Simulation summary

compound & system & method & remark & result \\
\hline
dissociation step *CH2CH → *CH2 + *CH on the (110) facet of Mo & - & r2SCAN+rVV10//rev-vdW-DF2 & not checked against measurements & reaction energy (each species adsorbed separately) -0.52 eV \\
the reaction MoO2(NH2)* → MoO2(NH)* + H* on Mo/N-terminated β-Mo2N(001) & - & rev-vdW-DF2 & this method puts whole depositions too far uphill & reaction energy (each species adsorbed separately) 0.13 eV \\
reaction Ru(C2H5)(Cp)* → Ru(C2H5)* + (Cp)* on Ru(10-15) & - & rev-vdW-DF2 & this method puts whole depositions too far uphill & reaction energy (each species adsorbed separately) -0.44 eV \\
dissociation of cyclo[CH2CH2CH2CHCHCH]* into chd* and H* on the Co(0001) surface & chd: 1,3-cyclohexadiene & rev-vdW-DF2 & not checked against measurements & reaction energy (each species adsorbed separately) -0.15 eV \\
(3 NH2 + 1 NH3) per 4 top Al atoms on AlN(0001) & reaction N-H* + Hf(NO3)4 → N-Hf(NO3)3* + HNO3, A = 1.00 nm² per cell & rev-vdW-DF2//r2SCAN+rVV10 & not checked against measurements; the polar slab has an unscreened field & reaction energy (from the separated reactants to the separated products) -0.12 eV \\
the reaction SiH3* → SiH2* + H* on Si-terminated PtSi(011) (axes b < a < c) & - & optB88-vdW//rev-vdW-DF2 & not checked against measurements & reaction energy (each species adsorbed separately) -0.21 eV \\
the reaction CH3NH* → CH3* + NH* on Ru/Si-terminated CsCl-type RuSi(110) & - & RPBE//rev-vdW-DF2 & not checked against measurements & reaction energy (each species adsorbed separately) 0.18 eV \\
reaction IrCp(CO)* → Ir(CO)* + (Cp)* on Ir(111) & - & rev-vdW-DF2 & this method puts whole depositions too far uphill & reaction energy (each species adsorbed separately) 0.10 eV \\
clean 2×1-reconstructed Si(001) & reaction SbH3(g) → SbH2* + H* (dissociative adsorption) at facing atoms of two dimer rows (bare Si and bare Si), in-plane supercell area of 2.36 nm² & HSE06-D3(BJ)//r2SCAN+rVV10 & not checked against measurements; a state with two lone dangling bonds may have a lower, spin-polarized form & reaction energy (from the separated reactants to the product) -2.55 eV \\
the reaction Ti(NH3)Br* → Ti(NH2)Br* + H* on N/Ti-terminated TiN(100) & - & optB88-vdW//rev-vdW-DF2 & this method puts whole depositions too far uphill & reaction energy (each species adsorbed separately) -0.90 eV \\
OH-terminated amorphous SiO2 (4.1 OH/nm²) & reaction O-H* + O-AlCl2* → (O)2AlCl* + HCl (later ligand exchange; following O-H* + AlCl3 → O-AlCl2* + HCl; the grafted Al is bonded to one O and one OH of the surface), A = 1.45 nm² per surface cell & ωB97M-V//r2SCAN+rVV10 & not checked against measurements; one patch of a glass that a learned potential made & reaction energy (to the separated products, at the best site found) 1.35 eV \\
the reaction SiHF* → SiF* + H* on Si-terminated hexagonal MoSi2(10-11) & - & optB88-vdW//rev-vdW-DF2 & not checked against measurements & reaction energy (each species adsorbed separately) -0.33 eV \\